DFT results

Formula; Space group; System; Method; Remark; Top optical phonon [cm⁻¹]
MnCs2I5Br; I4mm; -; r2SCAN; without LO-TO splitting; 235
ZnHg2CdTe4; P-4m2; -; LDA; without LO-TO splitting; 177
Al5P2AsSb2; R3m; -3% biaxial strain in the (0001) plane, other dimensions held; PET-OMat-S (machine-learned potential); without LO-TO splitting; 445
Ti2Ag4S2Te3Se; P1; -; PET-OMat-S (machine-learned potential); without LO-TO splitting; 361
B4AlSb3As2; Imm2; -; SevenNet-0 (machine-learned potential); without LO-TO splitting; 593
Sr4Sb2O; I4mm; -2% uniaxial strain along [001]; PBEsol; without LO-TO splitting; 293
In4AsSb3; P3m1; -; PBEsol; without LO-TO splitting; 203
InAlSb2; Pmm2; -; PBEsol; without LO-TO splitting; 316
Hg2Be2STe3; Pmm2; -2% biaxial strain in the (001) plane; vdW-DF2; without LO-TO splitting; 453
VTi2C3; P-3m1; -; PET-OMAD-S (machine-learned potential); without LO-TO splitting; 687
Ga2In2P3As; P-4m2; -; r2SCAN; without LO-TO splitting; 354
NBrCl; P-1; +0.8% biaxial strain in the (100) plane; HSE06+D3; without LO-TO splitting; 2549
PtTa; Pmma; +2% uniaxial strain along [001]; EAM (force field); "doubtful: it relaxed to a cell whose proportions differ from the given one's by over 8%; without LO-TO splitting"; 163
Sn3NbS8; P-3m1; at 2 GPa; rVV10; without LO-TO splitting; 330
TiSn2Te6; R-3; -; r2SCAN+rVV10; without LO-TO splitting; 228
Cu4ZnZr; F-43m; -; HSE06; without LO-TO splitting; 328
Rh5Ta3; Cmmm; -1.6% biaxial strain in the (001) plane; MACE-MPA-0 (machine-learned potential); without LO-TO splitting; 218
MgNbNi2; P4/mmm; -; PET-OMat-S (machine-learned potential); without LO-TO splitting; 285
CuKS; P-6m2; -; r2SCAN; without LO-TO splitting; 245
AlRuZr; P-62m; -; PBEsol; without LO-TO splitting; 349
SbSeCl; P21/m; -; rVV10; without LO-TO splitting; 205
CuAuRhY; Pmmm; -; HSE06; without LO-TO splitting; 198
BaTiTa2O8; C2/m; -; SevenNet-l3i5+D3(BJ) (machine-learned potential); without LO-TO splitting; 901
CuCd2Pt3; P-3m1; on the lattice of Pt3Ag2Cu; r2SCAN; without LO-TO splitting; 241